{"formula": "amorphous HfO2 with 6.7 OH per nm²", "case": "C atom (bonded to 2 O and C) of intact adsorbed EtCOOH, coverage 0.84 per nm²", "xc": "r²SCAN ΔSCF on r²SCAN+rVV10 geometries", "remark": "not checked against measurements; one small patch, and a learned potential made the glass", "initial-state part of the C 1s shift (relative to C bonded to 2 O and C in gaseous EtCOOH) [eV]": 0.73}